* Ca₂Ag₆Sn (C2/m): DFT-r2SCAN N(EF) with SOC 0.29 per eV per atom
* BaCaAgZn (Amm2): DFT-r2SCAN resistivity × MFP, worst axis 30.8 ×10⁻¹⁶ Ω m², current spin polarisation P -3 %
* Zr₃CoAu (C2/m): DFT-r2SCAN net magnetic moment μ 0.0 μB/atom
* Y₄Sc₅ (Fmmm): DFT-r2SCAN net magnetic moment μ 0.0 μB/atom
* Sr2FeSbO6 (P-1): r2SCAN+U E(VB) − E(VB−1) in the spin channel of the valence-band maximum 0.18 eV
* Cu₂AuF₈ (C2/m): r2SCAN+rVV10 saturation magnetic polarisation Js 0.081 T
* N-wollastonite (YSiO₂N) (C2/c): DFT-HSE06 computed E_gap 5.8 eV
* Zn₂CoTa₂O₈ (C2/c): DFT-HSE06 magnitude of the largest Co magnetic moment within atomic spheres 2.64 Bohr magnetons
* KAg₂GaF₆ (P2₁/c): r2SCAN with spin–orbit coupling spin splitting ΔEVB 0.00 meV, linear spin-splitting coefficient for holes 0.00 eV Å, spin splitting ΔCB 0.00 meV, linear spin-splitting coefficient of the conduction band 0.00 eV Å
* Ca₂ScPt₇Ge₃ (I4̄m2): DFT-r2SCAN CIELAB lightness 80, a* -1, CIE 1976 b* coordinate 5, CIELAB chroma C* 5
* CuPuF6 (P-1): r2SCAN+U distance to the convex hull 77 meV atom⁻¹, ρ_calc 5.90 g/cc
* Fe₁₄NiIr (Cmmm): DFT-r2SCAN saturation magnetic polarisation Js 2.42 T, spin polarisation at the Fermi level -46 %
* NaOsTeO₆ (P312): DFT-r2SCAN E(VB) − E(VB−1) in the spin channel of the valence-band maximum 0.15 eV
* La3AlVSe7 (P63): r2SCAN+rVV10 size of the Al NMR quadrupolar coupling CQ 0.206 MHz, position of the highest-frequency peak in the aluminum NQR spectrum 0.062 MHz, principal component of the electric field gradient at the vanadium site -0.39 ×10²¹ V/m², EFG asymmetry parameter η at the V site 0.00, size of the V NMR quadrupolar coupling CQ 0.487 MHz, position of the highest-frequency peak in the vanadium NQR spectrum 0.104 MHz
* Ag₂In₂Bi (P4/mbm): DFT-r2SCAN unscreened plasma energy of the conduction electrons 6.46 eV, minimum principal-axis bare plasma energy ħω_p,min 6.01 eV, lowest bulk plasmon energy 10.33 eV, plasmonic quality factor −ε1/ε2 at 633 nm 1.1, solar absorptance of an opaque sample 19 %, daylight transmission at 10 nm thickness 15 %
* MgMn₄S₈ (R3̄m): DFT-HSE06 computed minimum direct energy gap 1.24 eV